Task: estimate the r2SCAN result for tetragonal Pt$_{9}$MnTa$_{2}$ [P4/mmm, No. 123] (on the lattice of Zr2MnPt9).
Answer: transverse wave speed c$_{T}$ in a polycrystalline solid 2.340 km/s and θ$_{D}$^el 309.7 K